Calculated properties

| Crystal | Symmetry | System | experimental value | Method | Result |
|---|---|---|---|---|---|
| ZrAgSn2 | P4/nmm | - | - | DFT (r2SCAN) | CIELAB lightness 80; redness (a*) 1; b* coordinate in CIELAB colour space 4; CIELAB chroma 4 |
| monoclinic Ag$_{2}$PbOsCl$_{8}$ | P2/m | - | - | hybrid DFT (HSE06) | theoretical smallest direct band-gap energy E$_{g}$,dir 0.94 eV |
| YScGaAl | F-43m | - | - | DFT (r2SCAN) | unscreened free-electron (Drude) plasma energy 3.83 eV; first (lowest) plasmon energy 13.96 eV; plasmonic figure of merit −ε′/ε″ at 633 nm 0.01; fraction of incident sunlight absorbed by an opaque specimen 42 %; luminous transmittance T$_{lum}$ for a 10 nm thin film 17 %; avg. Im ε$_{inter}$ for λ from 800 to 2500 nm 24 |
| monoclinic YbMnF$_{5}$ | C2/c | - | - | r²SCAN+U | avg. Bader vol. (Yb) 12.4 Å3; avg. Bader vol. (Mn) 9.8 Å3; avg. Bader vol. (F) 16.2 Å3 |
| o-silicon diphosphide | Pbam | - | SiP2 (phase not stated): bulk modulus = 128.4 GPa (298 K) | r²SCAN+rVV10 | B$_{0}$ 26 GPa |
| hexagonal La$_{3}$NiAl$_{3}$Sn$_{2}$ | P$\bar{6}$2m | - | - | DFT (r2SCAN) | La-5d N(E$_{F}$) per eV per La atom 0.74; La-4f N(E$_{F}$) per eV per La atom 0.077; Ni-3d N(E$_{F}$) per eV per Ni atom 0.97; Al-3p N(E$_{F}$) per eV per Al atom 0.32; Sn-5s N(E$_{F}$) per eV per Sn atom 0.025; Sn-5p N(E$_{F}$) per eV per Sn atom 0.30 |
| orthorhombic ZrRh | Cmcm | - | - | DFT (r2SCAN) | maximum ρλ over the transport axes 18.4 ×10⁻¹⁶ Ω m² |
| tetragonal TaCuSi$_{2}$ | P4/nmm | - | - | DFT (r2SCAN) | interband part of Im ε(ω) at a photon energy of 0.5 eV 17; interband part of Im ε(ω) at a photon energy of 0.75 eV 22; interband part of Im ε(ω) at a photon energy of 1 eV 33; interband part of Im ε(ω) at a photon energy of 1.25 eV 20; interband part of Im ε(ω) at a photon energy of 1.5 eV 18; interband part of Im ε(ω) at a photon energy of 2 eV 29 |
| tetragonal scheelite bismuth vanadate | - | - | - | DFT (r2SCAN) | elastic stiffness constant C$_{11}$ 206 GPa; elastic stiffness constant C$_{12}$ 135 GPa; elastic stiffness constant C$_{13}$ 96.2 GPa; elastic stiffness constant C$_{33}$ 176 GPa; elastic stiffness constant C$_{44}$ 42.4 GPa; elastic stiffness constant C$_{66}$ 73.1 GPa |
| tetragonal Ni$_{5}$SnP | P4/mmm | Sn-119 Mossbauer data | - | DFT (r2SCAN) | isomeric shift of Sn referred to CaSnO$_{3}$ or SnO$_{2}$ 1.29 mm/s; Sn Mössbauer ΔE$_{Q}$ -0.01 mm/s; V$_{zz}$(Sn) 0.147 ×10²¹ V/m²; EFG asymmetry parameter η at the Sn site 0.00 |
| tetragonal ZrTa$_{2}$Mn$_{3}$ | P4/mmm | - | - | DFT (r2SCAN) | B$_{0}$ 209 GPa |
| trigonal CsNaHfBr$_{6}$ | P$\bar{3}$1c | - | - | hybrid DFT (HSE06) | theoretical smallest direct band-gap energy E$_{g}$,dir 4.72 eV; theoretical band gap with SOC 4.56 eV; theoretical lowest direct energy gap with spin–orbit effects 4.56 eV |